Relaxed structures from a DFT study of a single Ag adatom at a B step (with a triangular microfacet) of Pd(111)

They can include metastable forms and reference structures, such as a clean host or a free molecule. Learned potentials proposed many of the starting structures, and made any amorphous part.

A clean slab (Pd96, net moment 41.4 μB), relaxed in r2SCAN+rVV10 with the first 48 atoms held:
96
Lattice="11.0037 0 0 0 12.903 0 0 0 25" pbc="T T F"
Pd 0 4.692 2
Pd 2.751 4.692 2
Pd 5.502 4.692 2
Pd 8.253 4.692 2
Pd 1.375 7.038 2.415
Pd 4.126 7.038 2.415
Pd 6.877 7.038 2.415
Pd 9.628 7.038 2.415
Pd 0 9.384 2.829
Pd 2.751 9.384 2.829
Pd 5.502 9.384 2.829
Pd 8.253 9.384 2.829
Pd 1.375 11.73 3.244
Pd 4.126 11.73 3.244
Pd 6.877 11.73 3.244
Pd 9.628 11.73 3.244
Pd 0 1.173 3.659
Pd 2.751 1.173 3.659
Pd 5.502 1.173 3.659
Pd 8.253 1.173 3.659
Pd 1.375 3.519 4.074
Pd 4.126 3.519 4.074
Pd 6.877 3.519 4.074
Pd 9.628 3.519 4.074
Pd 0 5.865 4.488
Pd 2.751 5.865 4.488
Pd 5.502 5.865 4.488
Pd 8.253 5.865 4.488
Pd 1.375 8.211 4.903
Pd 4.126 8.211 4.903
Pd 6.877 8.211 4.903
Pd 9.628 8.211 4.903
Pd 0 10.557 5.318
Pd 2.751 10.557 5.318
Pd 5.502 10.557 5.318
Pd 8.253 10.557 5.318
Pd 1.375 0 5.732
Pd 4.126 0 5.732
Pd 6.877 0 5.732
Pd 9.628 0 5.732
Pd 0 2.346 6.147
Pd 2.751 2.346 6.147
Pd 5.502 2.346 6.147
Pd 8.253 2.346 6.147
Pd 1.375 4.692 6.562
Pd 4.126 4.692 6.562
Pd 6.877 4.692 6.562
Pd 9.628 4.692 6.562
Pd 0 7.049 6.957
Pd 2.751 7.049 6.957
Pd 5.502 7.049 6.957
Pd 8.253 7.049 6.957
Pd 1.375 9.381 7.396
Pd 4.126 9.381 7.396
Pd 6.877 9.381 7.396
Pd 9.628 9.381 7.396
Pd 0 11.725 7.793
Pd 2.751 11.725 7.793
Pd 5.502 11.725 7.793
Pd 8.253 11.725 7.793
Pd 1.375 1.159 8.204
Pd 4.126 1.159 8.204
Pd 6.877 1.159 8.204
Pd 9.628 1.159 8.204
Pd 0 3.505 8.605
Pd 2.751 3.505 8.605
Pd 5.502 3.505 8.605
Pd 8.253 3.505 8.605
Pd 1.375 5.882 9.002
Pd 4.126 5.882 9.002
Pd 6.877 5.882 9.002
Pd 9.628 5.882 9.002
Pd 0 8.281 9.508
Pd 2.751 8.281 9.508
Pd 5.502 8.281 9.508
Pd 8.253 8.281 9.508
Pd 1.375 10.585 9.901
Pd 4.126 10.585 9.901
Pd 6.877 10.585 9.901
Pd 9.628 10.585 9.901
Pd 0 12.897 10.292
Pd 2.751 12.897 10.292
Pd 5.502 12.897 10.292
Pd 8.253 12.897 10.292
Pd 1.375 2.315 10.694
Pd 4.126 2.315 10.694
Pd 6.877 2.315 10.694
Pd 9.628 2.315 10.694
Pd 0 4.618 11.08
Pd 2.751 4.618 11.08
Pd 5.502 4.618 11.08
Pd 8.253 4.618 11.08
Pd 1.375 6.937 11.415
Pd 4.126 6.937 11.415
Pd 6.877 6.937 11.415
Pd 9.628 6.937 11.415

A clean slab (Pd96), relaxed in PBEsol with the first 48 atoms held:
96
Lattice="10.9612 0 0 0 12.8532 0 0 0 24.9035" pbc="T T F"
Pd 0 4.674 1.992
Pd 2.74 4.674 1.992
Pd 5.481 4.674 1.992
Pd 8.221 4.674 1.992
Pd 1.37 7.011 2.405
Pd 4.11 7.011 2.405
Pd 6.851 7.011 2.405
Pd 9.591 7.011 2.405
Pd 0 9.348 2.819
Pd 2.74 9.348 2.819
Pd 5.481 9.348 2.819
Pd 8.221 9.348 2.819
Pd 1.37 11.685 3.232
Pd 4.11 11.685 3.232
Pd 6.851 11.685 3.232
Pd 9.591 11.685 3.232
Pd 0 1.169 3.645
Pd 2.74 1.169 3.645
Pd 5.481 1.169 3.645
Pd 8.221 1.169 3.645
Pd 1.37 3.505 4.058
Pd 4.11 3.505 4.058
Pd 6.851 3.505 4.058
Pd 9.591 3.505 4.058
Pd 0 5.842 4.471
Pd 2.74 5.842 4.471
Pd 5.481 5.842 4.471
Pd 8.221 5.842 4.471
Pd 1.37 8.179 4.884
Pd 4.11 8.179 4.884
Pd 6.851 8.179 4.884
Pd 9.591 8.179 4.884
Pd 0 10.516 5.297
Pd 2.74 10.516 5.297
Pd 5.481 10.516 5.297
Pd 8.221 10.516 5.297
Pd 1.37 0 5.71
Pd 4.11 0 5.71
Pd 6.851 0 5.71
Pd 9.591 0 5.71
Pd 0 2.337 6.123
Pd 2.74 2.337 6.123
Pd 5.481 2.337 6.123
Pd 8.221 2.337 6.123
Pd 1.37 4.674 6.537
Pd 4.11 4.674 6.537
Pd 6.851 4.674 6.537
Pd 9.591 4.674 6.537
Pd 0 7.03 6.936
Pd 2.74 7.03 6.936
Pd 5.481 7.03 6.936
Pd 8.221 7.03 6.936
Pd 1.37 9.348 7.377
Pd 4.11 9.348 7.377
Pd 6.851 9.348 7.377
Pd 9.591 9.348 7.377
Pd 0 11.676 7.766
Pd 2.74 11.676 7.766
Pd 5.481 11.676 7.766
Pd 8.221 11.676 7.766
Pd 1.37 1.149 8.17
Pd 4.11 1.149 8.17
Pd 6.851 1.149 8.17
Pd 9.591 1.149 8.17
Pd 0 3.483 8.574
Pd 2.74 3.483 8.574
Pd 5.481 3.483 8.574
Pd 8.221 3.483 8.574
Pd 1.37 5.852 8.957
Pd 4.11 5.852 8.957
Pd 6.851 5.852 8.957
Pd 9.591 5.852 8.957
Pd 0 8.251 9.484
Pd 2.74 8.251 9.484
Pd 5.481 8.251 9.484
Pd 8.221 8.251 9.484
Pd 1.37 10.551 9.867
Pd 4.11 10.551 9.867
Pd 6.851 10.551 9.867
Pd 9.591 10.551 9.867
Pd 0 12.846 10.254
Pd 2.74 12.846 10.254
Pd 5.481 12.846 10.254
Pd 8.221 12.846 10.254
Pd 1.37 2.293 10.653
Pd 4.11 2.293 10.653
Pd 6.851 2.293 10.653
Pd 9.591 2.293 10.653
Pd 0 4.585 11.033
Pd 2.74 4.585 11.033
Pd 5.481 4.585 11.033
Pd 8.221 4.585 11.033
Pd 1.37 6.885 11.362
Pd 4.11 6.885 11.362
Pd 6.851 6.885 11.362
Pd 9.591 6.885 11.362

A clean slab (Pd96, net moment 30.4 μB), relaxed in RPBE with the first 48 atoms held:
96
Lattice="11.2575 0 0 0 13.2005 0 0 0 25.5765" pbc="T T F"
Pd 0 4.8 2.046
Pd 2.814 4.8 2.046
Pd 5.629 4.8 2.046
Pd 8.443 4.8 2.046
Pd 1.407 7.2 2.47
Pd 4.222 7.2 2.47
Pd 7.036 7.2 2.47
Pd 9.85 7.2 2.47
Pd 0 9.6 2.895
Pd 2.814 9.6 2.895
Pd 5.629 9.6 2.895
Pd 8.443 9.6 2.895
Pd 1.407 12.001 3.319
Pd 4.222 12.001 3.319
Pd 7.036 12.001 3.319
Pd 9.85 12.001 3.319
Pd 0 1.2 3.743
Pd 2.814 1.2 3.743
Pd 5.629 1.2 3.743
Pd 8.443 1.2 3.743
Pd 1.407 3.6 4.168
Pd 4.222 3.6 4.168
Pd 7.036 3.6 4.168
Pd 9.85 3.6 4.168
Pd 0 6 4.592
Pd 2.814 6 4.592
Pd 5.629 6 4.592
Pd 8.443 6 4.592
Pd 1.407 8.4 5.016
Pd 4.222 8.4 5.016
Pd 7.036 8.4 5.016
Pd 9.85 8.4 5.016
Pd 0 10.8 5.44
Pd 2.814 10.8 5.44
Pd 5.629 10.8 5.44
Pd 8.443 10.8 5.44
Pd 1.407 0 5.865
Pd 4.222 0 5.865
Pd 7.036 0 5.865
Pd 9.85 0 5.865
Pd 0 2.4 6.289
Pd 2.814 2.4 6.289
Pd 5.629 2.4 6.289
Pd 8.443 2.4 6.289
Pd 1.407 4.8 6.713
Pd 4.222 4.8 6.713
Pd 7.036 4.8 6.713
Pd 9.85 4.8 6.713
Pd 0 7.213 7.119
Pd 2.814 7.213 7.119
Pd 5.629 7.213 7.119
Pd 8.443 7.213 7.119
Pd 1.407 9.596 7.569
Pd 4.222 9.596 7.569
Pd 7.036 9.596 7.569
Pd 9.85 9.596 7.569
Pd 0 11.996 7.968
Pd 2.814 11.996 7.968
Pd 5.629 11.996 7.968
Pd 8.443 11.996 7.968
Pd 1.407 1.186 8.389
Pd 4.222 1.186 8.389
Pd 7.036 1.186 8.389
Pd 9.85 1.186 8.389
Pd 0 3.583 8.803
Pd 2.814 3.583 8.803
Pd 5.629 3.583 8.803
Pd 8.443 3.583 8.803
Pd 1.407 6.014 9.206
Pd 4.222 6.014 9.206
Pd 7.036 6.014 9.206
Pd 9.85 6.014 9.206
Pd 0 8.466 9.734
Pd 2.814 8.466 9.734
Pd 5.629 8.466 9.734
Pd 8.443 8.466 9.734
Pd 1.407 10.832 10.118
Pd 4.222 10.832 10.118
Pd 7.036 10.832 10.118
Pd 9.85 10.832 10.118
Pd 0 13.194 10.523
Pd 2.814 13.194 10.523
Pd 5.629 13.194 10.523
Pd 8.443 13.194 10.523
Pd 1.407 2.363 10.937
Pd 4.222 2.363 10.937
Pd 7.036 2.363 10.937
Pd 9.85 2.363 10.937
Pd 0 4.717 11.332
Pd 2.814 4.717 11.332
Pd 5.629 4.717 11.332
Pd 8.443 4.717 11.332
Pd 1.407 7.08 11.683
Pd 4.222 7.08 11.683
Pd 7.036 7.08 11.683
Pd 9.85 7.08 11.683
